{"compound": "PdPt3Si4", "space_group": "Pm", "method": "HISS", "volume [Å³/atom]": 14.7}
{"compound": "In2GaAlP4", "space_group": "Pc", "system": "neutral indium-on-phosphorus antisite defect (next to 1 Al, 2 Ga and 1 In), 32-atom cell, from the pure elements", "method": "r2SCAN+D3(BJ)-ATM", "defect formation energy [eV]": 2.88}
{"compound": "RuRh2Pd", "space_group": "P4/mmm", "method": "PBEsol", "energy of formation [eV/atom]": 0.02}
{"compound": "Au8Cu4Bi", "space_group": "C2/m", "system": "neutral missing gold atom (site 1 of 4), 26-atom cell, from the pure elements", "method": "MACE-MPA-0 (machine-learned potential)", "defect formation energy [eV]": 0.56}
{"compound": "W2IrRh5", "space_group": "Amm2", "method": "PBEsol", "elastic Debye temperature [K]": 444.5}
{"compound": "MoAl5", "space_group": "R-3c", "system": "zinc replacing molybdenum, 12.5% Zn", "method": "HSE06", "density of states within about 0.4 eV of the Fermi level [states/eV per atom]": 0.257}
{"compound": "VRu2Si", "space_group": "P42/mmc", "method": "MACE-MPA-0 (machine-learned potential)", "bulk modulus [GPa]": 275}
{"compound": "NaAg2SbBr6", "space_group": "R3", "system": "neutral missing bromine atom (site 1 of 2), 30-atom cell", "method": "r²SCAN", "mean outward shift of the defect site's first shell of neighbours [Å]": 0.149, "largest shift of a host atom [Å]": 0.548}
{"compound": "(100) RbNaSe surface", "space_group": "P4/nmm", "system": "12.0 Å film", "method": "LAK", "calculated smallest direct gap [eV]": 2.201}
{"compound": "(010) LaY2Ni4Zn2 surface", "space_group": "C2/m", "system": "8.2 Å film", "method": "HSEsol", "work function [eV]": 3.37}
{"compound": "In5Al2NP6", "space_group": "P1", "system": "Ge substituting for P (site 3 of 6), 1 in 12", "method": "BLYP", "remark": "doubtful: it includes the strain energy of another functional's geometry", "substitution energy [eV]": 1.91}
{"compound": "(010) Ag2SiTe3 surface", "space_group": "P21/c", "system": "7.3 Å film", "method": "r²SCAN", "ionization energy [eV]": 5.34}
{"compound": "Ti3MoN4", "space_group": "C2/m", "method": "LDA", "density of states within about 0.4 eV of the Fermi level [states/eV per atom]": 0.493}
{"compound": "MnSn", "space_group": "P6/mmm", "system": "(10-11) surface, 7.4 Å film", "method": "optB86b-vdW", "remark": "doubtful: it includes the strain energy of another functional's geometry", "surface energy [J/m2]": 1.74}
{"compound": "PdAu3Al", "space_group": "C2/m", "system": "neutral N interstitial, 30-atom cell, from the pure elements", "method": "MACE-MPA-0 (machine-learned potential)", "defect formation energy [eV]": 1.32}
{"compound": "Ga3Se2S", "space_group": "P3m1", "system": "phosphorus replacing sulfur (site 2 of 2), 1 in 6", "method": "r2SCAN+rVV10", "remark": "doubtful", "net spin moment of the cell [μB]": 0.125, "largest spin moment on one atom [μB]": 0.040}
{"compound": "CsRb3Cd2Sn2", "space_group": "Pm", "method": "PBEsol", "calculated widest gap near the Fermi level [eV]": 0.227, "calculated gap between filled and empty levels [eV]": 0.227}
{"compound": "TaAlB", "space_group": "C2/c", "method": "MS0", "density of states within about 0.4 eV of the Fermi level [states/eV per atom]": 0.343}
{"compound": "V2MoMn", "system": "slab cut parallel to the (110) plane, about 8 Å thick, with Co for the outermost Mn", "method": "PBEsol", "work function [eV]": 4.71}
{"compound": "(11-20) TiCoSi4 surface", "space_group": "R-3m", "system": "3.6 Å film", "method": "HSE06", "density of states within about 0.2 eV of the Fermi level [states/eV per atom]": 0.332}
{"compound": "Ag8In", "space_group": "I4/mmm", "method": "PET-OMat-S (machine-learned potential)", "energy of formation [eV/atom]": -0.04}
{"compound": "Ga2Al2B3As7", "space_group": "I-4m2", "system": "sulfur replacing arsenic (site 1 of 4), 7.14% S", "method": "r2SCAN+D3(BJ)", "net spin moment of the cell [μB]": 0.962, "largest spin moment on one atom [μB]": 0.339}
{"compound": "HfZr3NbN5", "space_group": "I4mm", "method": "PBEsol", "remark": "without LO-TO splitting", "top optical phonon [cm-1]": 580}
{"compound": "(010) MoNiB2 surface", "space_group": "P21/m", "system": "9.1 Å film", "method": "HSE06", "calculated band gap [eV]": 0.00}